Calculated properties

Compound; Space group; Case; Method; Remark; Result
36H-carborundum; -; -1.5% biaxial strain in the (0001) plane; DFT-r2SCAN; -; "ΔE vs. the undeformed cell 9.380 meV per atom; average in-plane stress (σ_xx + σ_yy)/2 (tensile > 0) -9.980 GPa"
Cs2TcF6; P-3m1, trigonal; +2.25% shear strain between [1-100] and [0001]; DFT-PBEsol; -; "ΔE vs. the undeformed cell 0.289 meV per atom; σ_shear 0.216 GPa"
Hf2CoSi2; C2/m, monoclinic; -1.5% biaxial strain in the (001) plane; SevenNet-0 (machine-learned potential); -; "ΔE vs. the undeformed cell 5.280 meV per atom; average in-plane stress (σ_xx + σ_yy)/2 (tensile > 0) -3.682 GPa"
BaCr2O5; Pmmn, orthorhombic; +3% uniaxial strain along [001]; r2SCAN+rVV10; -; "ΔE vs. the undeformed cell 1.394 meV per atom; uniaxial stress (+ tensile, − compressive) 1.128 GPa"
AgSe2O5; C2/c, monoclinic; -1.5% biaxial strain in the (001) plane; optPBE-vdW; -; "ΔE vs. the undeformed cell 1.392 meV per atom; average in-plane stress (σ_xx + σ_yy)/2 (tensile > 0) -0.752 GPa"
Ag2Al; Pmmn, orthorhombic; -1.5% biaxial strain in the (001) plane; PET-OMat-S (machine-learned potential); -; "ΔE vs. the undeformed cell 2.556 meV per atom; average in-plane stress (σ_xx + σ_yy)/2 (tensile > 0) -1.575 GPa"
lead metastannate; C2/m, monoclinic; +0.75% biaxial strain in the (001) plane; rev-vdW-DF2; -; "ΔE vs. the undeformed cell 0.887 meV per atom; average in-plane stress (σ_xx + σ_yy)/2 (tensile > 0) 1.418 GPa"
Sc2ZrNiCu2Al3; Amm2, orthorhombic; +1.5% biaxial strain in the (100) plane; DFT-PBEsol; doubtful; ΔE vs. the undeformed cell 1.254 meV per atom
NbW3Ni4Ge4; Pm, monoclinic; +0.75% biaxial strain in the (001) plane; SevenNet-l3i5 (machine-learned potential); -; "ΔE vs. the undeformed cell 0.955 meV per atom; average in-plane stress (σ_xx + σ_yy)/2 (tensile > 0) 1.457 GPa"
Pb5SnSe6; P-3m1, trigonal; +3% uniaxial strain along [0001], other dimensions held; DFT-r2SCAN; -; "ΔE vs. the undeformed cell 6.013 meV per atom; uniaxial stress (+ tensile, − compressive) 2.225 GPa"
LiSc2BiO6; R3, rhombohedral; -1.5% biaxial strain in the (0001) plane; PET-OMAD-S (machine-learned potential); -; "ΔE vs. the undeformed cell 4.117 meV per atom; average in-plane stress (σ_xx + σ_yy)/2 (tensile > 0) -3.811 GPa"
NbSnSe4; -; sheet, +2% biaxial strain in its plane; PET-OMat-S (machine-learned potential); -; "ΔE vs. the undeformed cell 6.449 meV per atom; mean in-plane stress (σ_xx + σ_yy)/2 (negative in compression) 1.182 N/m"
La3CuZrS7; P63, hexagonal; -1.2% biaxial strain in the (10-10) plane; PET-MAD-S 1.6 (machine-learned potential); doubtful; "ΔE vs. the undeformed cell 1.612 meV per atom; average in-plane stress (σ_xx + σ_yy)/2 (tensile > 0) -0.840 GPa"
GdGa2; P6/mmm, hexagonal; +2% uniaxial strain along [1-100]; PET-OMat-S (machine-learned potential); -; "ΔE vs. the undeformed cell 3.631 meV per atom; uniaxial stress (+ tensile, − compressive) 2.614 GPa"
laitakarite (Bi4Se3); -; -1.2% uniaxial strain along [0001]; HSE06+D3(BJ); -; "ΔE vs. the undeformed cell 0.474 meV per atom; uniaxial stress (+ tensile, − compressive) -0.457 GPa"
Fe5Ge2; Ibam; +1% biaxial strain in the (001) plane; SevenNet-0 (machine-learned potential); -; "ΔE vs. the undeformed cell 1.147 meV per atom; average in-plane stress (σ_xx + σ_yy)/2 (tensile > 0) 1.464 GPa"
β-quartz-type aluminum orthophosphate; -; +1% biaxial strain in the (0001) plane; DFT-r2SCAN; -; "ΔE vs. the undeformed cell 0.918 meV per atom; average in-plane stress (σ_xx + σ_yy)/2 (tensile > 0) 1.201 GPa"
gamma-titanium monoaluminide; -; +1% uniaxial strain along [001]; EAM (force field); -; "ΔE vs. the undeformed cell 0.674 meV per atom; uniaxial stress (+ tensile, − compressive) 1.320 GPa"
Zr4Ir4FeCoNi2Al4; I-42m, tetragonal; +1.5% biaxial strain in the (001) plane; SevenNet-l3i5 (machine-learned potential); -; "ΔE vs. the undeformed cell 0.755 meV per atom; average in-plane stress (σ_xx + σ_yy)/2 (tensile > 0) 0.388 GPa"
In5GaP6; P3m1, trigonal; -1% biaxial strain in the (0001) plane; PET-OMat-S (machine-learned potential); -; "ΔE vs. the undeformed cell 2.188 meV per atom; average in-plane stress (σ_xx + σ_yy)/2 (tensile > 0) -1.373 GPa"
Ru4CoAu4; I4/mmm, tetragonal; -2.4% biaxial strain in the (100) plane; DFT-HSE06; doubtful; "ΔE vs. the undeformed cell 15.90 meV per atom; average in-plane stress (σ_xx + σ_yy)/2 (tensile > 0) -6.056 GPa"
CdGa4As4Se; R3m; +3% uniaxial strain along [11-20], other dimensions held; DFT-PBEsol; -; "ΔE vs. the undeformed cell 6.919 meV per atom; uniaxial stress (+ tensile, − compressive) 3.215 GPa"
Cs2Hg2Br2I3Cl; Pm, monoclinic; +1.6% uniaxial strain along [001], other dimensions held; SevenNet-0 (machine-learned potential); doubtful: it relaxed to a cell whose proportions differ from the given one's by over 8%; "ΔE vs. the undeformed cell 2.460 meV per atom; uniaxial stress (+ tensile, − compressive) -0.054 GPa"
anhydrous phase B (Mg14Si5O24); -; +2% biaxial strain in the (001) plane; DFT-PBEsol; -; "ΔE vs. the undeformed cell 7.705 meV per atom; average in-plane stress (σ_xx + σ_yy)/2 (tensile > 0) 6.106 GPa"